First-principles data

compound & system & theory & remark & result \\
\hline
O dopant on the N sublattice at the (21-30)-plane 180° domain wall in wurtzite AlN & an IDB* with a kink every 2½ cells, whose step moves those kinks, charge +1, one defect per 123 Å² of wall & HSE06 on r²SCAN+rVV10 geometries & not checked against measurements; uncorrected for its images' field, which can attract the wall & barrier for the wall to step through the defect (easier direction) 1.100 eV; barrier for the wall to step through the defect (harder direction) 1.104 eV; highest overall climb for the wall to pass the defect (easier direction) 1.643 eV; highest overall climb for the wall to pass the defect (harder direction) 1.655 eV \\
Al in place of Hf at the 180° domain wall on (110) in polar orthorhombic (Pca21) HfO2 & with the tetragonal pattern reversed and the polar layers in register, charge -1, defect at (0, 0, 0) of the non-polar parent's cell, one defect per 73 Å² of wall, wall moving with oxygen crossing the cation plane & PBEsol on r²SCAN+rVV10 geometries & not checked against measurements; depends on the cell's width; a lower path may be missing; uncorrected for its images' field, which can attract the wall & barrier for the wall to step through the defect (easier direction) 0.260 eV; barrier for the wall to step through the defect (harder direction) 0.403 eV; highest overall climb for the wall to pass the defect (easier direction) 0.403 eV; highest overall climb for the wall to pass the defect (harder direction) 0.447 eV \\
missing O atom at the (010) 180° domain wall of ferroelectric orthorhombic HfO$_2$ (space group Pca2₁) & with the tetragonal pattern kept and the polar layers in register, charge 0, defect at (0.25, 0.75, 0.25) of the non-polar parent's cell, 3-fold O site, one defect per 53 Å² of wall, wall moving with oxygen staying in its cation tetrahedron & PBEsol on r²SCAN+rVV10 geometries & not checked against measurements & barrier for the wall to step through the defect (easier direction) 0.128 eV; barrier for the wall to step through the defect (harder direction) 0.128 eV; highest overall climb for the wall to pass the defect (easier direction) 0.296 eV; highest overall climb for the wall to pass the defect (harder direction) 0.297 eV; barrier for the same area of wall without the defect 0.234 eV \\
Ti dopant on the Ga sublattice at the (10-10)-plane 180° domain wall in wurtzite GaN & the zigzag inversion boundary IDB*, charge +1, one defect per 99 Å² of wall, wall moving held flat & HSE06 on r²SCAN+rVV10 geometries & not checked against measurements; uncorrected for its images' field, which can attract the wall & barrier for the wall to step through the defect (easier direction) 3.044 eV; barrier for the wall to step through the defect (harder direction) 3.093 eV; highest overall climb for the wall to pass the defect (easier direction) 3.565 eV; highest overall climb for the wall to pass the defect (harder direction) 3.588 eV \\
missing O atom at the (010) 180° domain wall of ferroelectric orthorhombic Hf$_{0.5}$Zr$_{0.5}$O$_2$ (space group Pca2₁) & with the tetragonal pattern reversed and the polar layers in register, which is locally Pbca, cations ordered in planes that alternate along c, at +1% biaxial strain across the polar axis, charge +2, defect at (0.25, 0.75, 0.25) of the non-polar parent's cell, 3-fold O site, one defect per 53 Å² of wall, wall moving with oxygen crossing the cation plane & LDA on r²SCAN+rVV10 geometries & not checked against measurements; uncorrected for its images' field, which can attract the wall & barrier for the wall to step through the defect (easier direction) 0.955 eV; barrier for the wall to step through the defect (harder direction) 1.083 eV; highest overall climb for the wall to pass the defect (easier direction) 1.112 eV; highest overall climb for the wall to pass the defect (harder direction) 1.113 eV \\
Mg dopant on the Al sublattice at the (11-20)-plane 180° domain wall in wurtzite AlN & the armchair inversion boundary, charge -1, one defect per 107 Å² of wall, wall moving held flat & r²SCAN+rVV10 & not checked against measurements; uncorrected for its images' field, which can attract the wall & barrier for the wall to step through the defect (easier direction) 1.932 eV; barrier for the wall to step through the defect (harder direction) 1.932 eV; highest overall climb for the wall to pass the defect (easier direction) 2.083 eV; highest overall climb for the wall to pass the defect (harder direction) 2.083 eV \\
substitutional Zr_Ti at the 180° domain boundary on (100) in tetragonal PbTiO$_3$ & with a and b clamped to SrTiO3, charge 0, defect at (0.5, 0.5, 0.5) of the non-polar parent's cell, one defect per 145 Å² of wall, wall moving held flat & LDA on r²SCAN+rVV10 geometries & not checked against measurements; may not be converged with the cell's length & barrier for the wall to step through the defect (easier direction) 0.690 eV; barrier for the wall to step through the defect (harder direction) 0.690 eV; highest overall climb for the wall to pass the defect (easier direction) 0.940 eV; highest overall climb for the wall to pass the defect (harder direction) 0.940 eV; barrier for the same area of wall without the defect 0.849 eV \\
W_Nb point defect in R3c LiNbO$_3$, located at the 180° domain wall with wall plane (11-20) & the Y wall, charge +1, defect at (0, 0, 0) of the non-polar parent's rhombohedral cell, one defect per 82 Å² of wall & PBEsol on r²SCAN+rVV10 geometries & not checked against measurements; uncorrected for its images' field, which can attract the wall & barrier for the wall to step through the defect (easier direction) 0.193 eV; barrier for the wall to step through the defect (harder direction) 0.194 eV; highest overall climb for the wall to pass the defect (easier direction) 0.193 eV; highest overall climb for the wall to pass the defect (harder direction) 0.194 eV \\
Ga in place of Zr at the 180° domain wall on (010) in polar orthorhombic (Pca21) ZrO2 & with the tetragonal pattern reversed and the polar layers in register, which is locally Pbca, charge -1, defect at (0, 0, 0) of the non-polar parent's cell, one defect per 54 Å² of wall, wall moving with oxygen crossing the cation plane & r²SCAN+rVV10 & not checked against measurements; uncorrected for its images' field, which can attract the wall & barrier for the wall to step through the defect (easier direction) 0.595 eV; barrier for the wall to step through the defect (harder direction) 0.766 eV; highest overall climb for the wall to pass the defect (easier direction) 0.833 eV; highest overall climb for the wall to pass the defect (harder direction) 0.835 eV \\
Hf dopant on the Al sublattice at the (10-10)-plane 180° domain wall in wurtzite AlN & the zigzag inversion boundary IDB*, charge +1, one defect per 185 Å² of wall, wall moving held flat & r²SCAN+rVV10 & not checked against measurements; uncorrected for its images' field, which can attract the wall & barrier for the wall to step through the defect (easier direction) 5.552 eV; barrier for the wall to step through the defect (harder direction) 5.561 eV; highest overall climb for the wall to pass the defect (easier direction) 6.052 eV; highest overall climb for the wall to pass the defect (harder direction) 6.053 eV \\
Ca dopant on the Al sublattice at the (10-10)-plane 180° domain wall in wurtzite AlN & the zigzag inversion boundary IDB*, charge -1, one defect per 93 Å² of wall, wall moving held flat & PBEsol on r²SCAN+rVV10 geometries & not checked against measurements; uncorrected for its images' field, which can attract the wall & barrier for the wall to step through the defect (easier direction) 2.925 eV; barrier for the wall to step through the defect (harder direction) 3.228 eV; highest overall climb for the wall to pass the defect (easier direction) 3.159 eV; highest overall climb for the wall to pass the defect (harder direction) 3.228 eV \\
strontium replacing hafnium paired with a vacancy of oxygen at the 180-degree domain wall on (010) in polar orthorhombic (Pca21) HfO$_2$ & with the tetragonal pattern reversed and the polar layers in register, which is locally Pbca, charge 0, defect at (0, 0, 0) and (0.25, -0.25, -0.25) of the non-polar parent's cell, 3-fold O site, one defect per 53 Å² of wall, wall moving with oxygen crossing the cation plane & PBEsol on r²SCAN+rVV10 geometries & not checked against measurements; the defect partly reverses its neighbours; the defect changes its form as the wall passes; a layer can be half reversed, so the wall's places are only nominal; the defect's form is only metastable; a lower path may be missing; a lower form on the path isn't counted; a well on the path isn't counted & barrier for the wall to step through the defect (easier direction) 0.876 eV; barrier for the wall to step through the defect (harder direction) 1.311 eV \\
Gd in place of Hf at the 180° domain wall on (100) in polar orthorhombic (Pca21) HfO2 & with the tetragonal pattern kept and the polar layers in register, charge -1, defect at (0, 0, 0) of the non-polar parent's cell, one defect per 51 Å² of wall, wall moving with oxygen staying in its cation tetrahedron & HSE06 on r²SCAN+rVV10 geometries & not checked against measurements; the fixed cell favours places midway through a step; depends on the cell's width; uncorrected for its images' field, which can attract the wall & barrier for the wall to step through the defect (easier direction) 0.020 eV; barrier for the wall to step through the defect (harder direction) 0.022 eV; highest overall climb for the wall to pass the defect (easier direction) 0.433 eV; highest overall climb for the wall to pass the defect (harder direction) 0.436 eV \\
O-bound H⁺ at the 180° (11-20) DW in wz-ZnO & the armchair inversion boundary, charge +1, one defect per 116 Å² of wall, wall moving held flat & r²SCAN+rVV10 & not checked against measurements; the defect partly reverses its neighbours; uncorrected for its images' field, which can attract the wall & barrier for the wall to step through the defect (easier direction) 0.879 eV; barrier for the wall to step through the defect (harder direction) 0.879 eV; highest overall climb for the wall to pass the defect (easier direction) 1.363 eV; highest overall climb for the wall to pass the defect (harder direction) 1.365 eV \\
substitutional gadolinium at the Zr site in the 180° polarization domain wall lying on (010) in Pca2_1 ZrO$_2$ & with the tetragonal pattern reversed and the polar layers in register, which is locally Pbca, charge -1, defect at (0, 0, 0) of the non-polar parent's cell, one defect per 54 Å² of wall, wall moving with oxygen crossing the cation plane & r²SCAN+rVV10 & not checked against measurements; uncorrected for its images' field, which can attract the wall & barrier for the wall to step through the defect (easier direction) 0.700 eV; barrier for the wall to step through the defect (harder direction) 0.746 eV; highest overall climb for the wall to pass the defect (easier direction) 0.708 eV; highest overall climb for the wall to pass the defect (harder direction) 0.756 eV \\
substitutional W_Ti at the 180° domain boundary on (100) in tetragonal BaTiO$_3$ & with a and b clamped to SrTiO3, charge +2, defect at (0.5, 0.5, 0.5) of the non-polar parent's cell, one defect per 65 Å² of wall, wall moving held flat & HSE06 on r²SCAN+rVV10 geometries & not checked against measurements; uncorrected for its images' field, which can attract the wall; may not be converged with the cell's length & barrier for the wall to step through the defect (easier direction) 0.350 eV; barrier for the wall to step through the defect (harder direction) 0.351 eV; highest overall climb for the wall to pass the defect (easier direction) 0.415 eV; highest overall climb for the wall to pass the defect (harder direction) 0.416 eV \\